First-principles data

Formula  System  Theory  Remark  Result
OH-terminated amorphous SiO2 (4.1 OH nm⁻²)  F atom (bonded to Si of the surface) of reacted BF3 (split into BF2 (on O) and F (on Si)), adsorbed at a surface density of 0.69 × 10¹⁴ per cm²  PBEsol ΔSCF on r2SCAN+rVV10 geometries  its lab check passed, but had no case like this; one small patch, and a learned potential made the glass; the surface is metastable, as it has a lower form; other products may be lower  F 1s core-level binding energy (CLBE, from the surface's pre-adsorption vacuum level, aligned to one measured peak) 693.17 eV
MgCp2 adsorbed on bare anatase TiO2(101)  coverage 0.86 per nm², intact  RPBE-D3//r2SCAN+rVV10  not checked against measurements; partly dissociated, with a bond stretched by over 18%  ΔE_ads (negative means binding) -1.20 eV
gas-phase reaction [GaCl2(NEt2)]2 → 2 GaCl2(NEt2)  -  ωB97M(2)//PBE0-D3(BJ)  not checked against measurements  enthalpy of dissociation at 298 K 247.9 kJ/mol
ethanol adsorbed on clean W(110)  0.88 intact molecules per nm²  r2SCAN+rVV10  this method missed its lab check  ΔE_ads (negative means binding) -1.14 eV
gaseous RhCp2  name: bis(cyclopentadienyl)rhodium  ωB97M-V//ωB97X-D3(BJ)  -  Rh 4d character of the excess-electron orbital in the relaxed anion 53 %; C 2p character of the excess-electron orbital in the relaxed anion 46 %; r.m.s. radius of the attached electron's orbital in the geometry-optimised anion 2.1 Å
pristine Co(0001)  reaction MoO2Cl2 → MoOCl2* + O* at a full inhibitor layer of butanethiol (bound by BuSH → C4H9S* + ½ H2; 6.1 per nm²), surface cell area 1.47 nm²  rev-vdW-DF2//r2SCAN+rVV10  not checked against measurements; the inhibitors move aside, over an unknown barrier; the top may be a constrained point on the way into the layer  energy of the transition state with respect to the separated reactants 2.32 eV; inhibitor-induced shift in transition-state energy (inhibited minus uninhibited surface, each at its best site) 3.79 eV
12.5 cat.% Ce-doped tetragonal HfO2 (P42/nmc), dopants filling adjacent cation planes in turn normal to the polar-phase c axis  relaxed lattice, Hf28Ce4O64 simulation cell  r2SCAN  the tetragonal cell is distorted, and is tetragonal only on average  shortest pseudocubic lattice parameter 5.135 Å; intermediate pseudocubic lattice parameter 5.149 Å; pseudocubic long-axis length 5.176 Å
gaseous Ga(OAc)3  name: tris(acetato)gallium  PBE0-D3(BJ)//ωB97X-D3(BJ)  not checked against measurements  vertical ionization potential 10.16 eV; adiabatic IP (cation undergoes rearrangement) 9.34 eV; adiabatic electron affinity EA_ad (anion undergoes rearrangement) 0.54 eV; VDE of the anion after isomerisation 3.21 eV
the reaction cyclo[CCHCHCHCH]* + O* → cyclo[CCCHCHCH]* + OH* on Mo(110)  -  rev-vdW-DF2  this method missed its lab check  transition-state energy relative to the separately adsorbed reactants 1.18 eV
dissociative electron attachment to gas-phase TeH(SiH3) yielding Te(SiH3)⁻ + H  -  PBE0-D3(BJ)//ωB97X-D3(BJ)  not checked against measurements  thermodynamic threshold (T = 0 K) 0.31 eV
5-atom Pd cluster adsorbed on Si(111) whose top Si atoms each carry one CH3  lowest-energy geometry found, no chemical reaction with the support  PBEsol  the same calculation in r2SCAN+rVV10 missed its lab check; may include a change of the surface itself; rests on an intact structure that is metastable against reacting with the surface  formation energy per atom relative to the bulk metal 1.87 eV; mean adsorption energy per atom relative to free atoms (positive = exothermic) 2.57 eV
monoclinic hafnia  Cu interstitial, total magnetization (μB): 1 for q = 0, 0 for q = -1  DD-r2SCAN  one charge is never the lowest (negative U); the host also self-traps holes; such values missed their lab check  E_em for hole capture at q = -1 (vertical, if radiative) 4.22 eV; E_opt (vertical), hole photoionization to the valence band from charge 0 6.24 eV
the reaction RhH(PF3)4(g) + SiCl4(g) + 3/2 H2(g) → RhSi(s) + 4 PF3(g) + 4 HCl(g)  -  RPBE//rev-vdW-DF2  this method missed its lab check, putting depositions too far uphill  E_elec(products) − E_elec(reactants) 2.71 eV; reaction free energy at 200 °C with each gas at 1 bar -0.89 eV; reaction free energy at 300 °C with each gas at 1 bar -1.59 eV; reaction free energy at 400 °C with each gas at 1 bar -2.27 eV
gas-phase reaction Si(allyl)Me3 → SiMe3 + allyl  -  r2SCAN-D4//PBE0-D3(BJ)  not checked against measurements  bond dissociation enthalpy at 298 K 282.5 kJ/mol
an adlayer of CN on Al-terminated Al3Ti(110)  1.4 nm² cell  r2SCAN+rVV10//rev-vdW-DF2  not checked against measurements; the surface itself rearranges; at best metastable in rev-vdW-DF2; may be far too high, as forms that rebuild the surface were set aside  average formation energy per adsorbate at a coverage of 10.0 nm⁻², relative to gas-phase CH4, NH3 and H2 2.47 eV
two-atom system of uncharged Se and Sn in free space  pair energy minus the sum of the isolated-atom energies, lowest state found  scalar-relativistic Hartree-Fock  not checked against measurements  V(r = 1.3 Å) 53.52 eV; V(r = 1.4 Å) 35.04 eV; V(r = 1.5 Å) 22.43 eV; V(r = 1.6 Å) 13.75 eV; V(r = 1.8 Å) 3.721 eV; V(r = 2 Å) -0.642 eV